Calculated properties

| crystal | case | functional | remark | quadrupole coupling C_Q of ⁶⁷Zn [MHz] |
|---|---|---|---|---|
| amorphous indium gallium zinc oxide with an atomic ratio of In:Ga:Zn = 1:1:4 | Zn atom (bonded to 4 O at 1.96 to 2.03 Å), sample 3, generated by quenching, no defect introduced | HSE06 on r²SCAN geometries | such values missed their lab check; a learned potential made the glass | 17.9 |
| melt-quenched amorphous InGaZnO4 (quench rate 3 K/ps) | Zn atom (bonded to 3 O; to 4 O without the defect; 3.22 Å from the defect) at interstitial H (charge -1; as a hydroxyl; nearest metals Ga at 2.4 Å, Ga at 2.5 Å, Zn at 2.5 Å, Ga at 2.8 Å and In at 2.8 Å) | HSE06 on r²SCAN geometries | such values missed their lab check; a learned potential made the glass; the structure isn't a minimum in HSE06; metals trap two of the electrons, and in HSE06 such forms are almost never as stable as charge +1; includes a lasting rearrangement of the glass | 18.0 |